First-principles data

| compound | space group | case | theory | mean distance from Si to 2 O neighbours (for the defect's Si with the shorter distance to its nearest O, 96-site cell) [Å] | mean distance from Si to 3 O neighbours (for the defect's Si with the longer distance to its nearest O, 96-site cell) [Å] |
|---|---|---|---|---|---|
| HfO2 | Pca21 | Si on Hf's site next to Si on Hf's site, charge 0, C1 symmetry | PBEsol at r2SCAN's lattice | 1.720 | 1.761 |